DFT results

* GeSb4Se4 [P-3m1, no. 164], Pb_Ge, 1 out of 4: MACE-MPA-0 (machine-learned potential) (remark: doubtful: it includes the strain energy of another functional's geometry) energy of substitution -0.58 eV
* OSeZn2 [I-42d, no. 122], (110) surface plane, 3.6 Å slab: DFT (r2SCAN) valence band maximum below the vacuum level 6.36 eV
* beta-MgMoO4, P_O (site 1 of 5), 1 out of 32: RS-DDH calculated HOMO-LUMO gap 2.856 eV, total spin moment per cell 1 μB, highest spin magnetic moment among all atomic sites 0.419 μB
* GeO4Zr [I41/amd, no. 141], P_O, 1 out of 24: r2SCAN+rVV10 total spin moment per cell 1 μB, highest spin magnetic moment among all atomic sites 0.388 μB
* ISi2Te2 [P-1, no. 2]: rVV10 volume per atom 35.7 A^3/atom
* RbKTlFeO4 [I-4]: N12 (remark: not the ground state) G_VRH 13.10 GPa, E_VRH 35.73 GPa, C11 90.68 GPa, C12 33.28 GPa, C13 41.52 GPa, C33 38.09 GPa
* CdHg2Te3 [F222], (110) surface, 7.5 Å film: DFT-PBEsol E_surf 0.20 J/m^2
* NbCo4Ag [F-43m]: AM05 net spin moment 0.48 Bohr magnetons per atom
* C2HfTa2 [Immm, no. 71], (010) surface plane, 8.6 Å slab: DFT (r2SCAN) mean distance to the closest neighbouring atom 2.140 Å, z_max − z_min of the slab's atomic positions 6.716 Å, minimum interatomic distance 2.051 Å
* orthorhombic MgGeN2 [Pna21], Co substituting for Ge, 12.5% Co: DFT (r2SCAN) total spin moment per cell 5 μB, highest spin magnetic moment among all atomic sites 2.931 μB
* InNiY2, (110)-oriented film, ~7 Å thick, indexed on the ordered crystal's axes, outermost In replaced by Al: DFT-PBEsol calculated band gap Eg 0.00 eV
* InKO2 [P63/mmc, no. 194], (11-20) surface plane, 6.6 Å slab: HISS EA 1.56 eV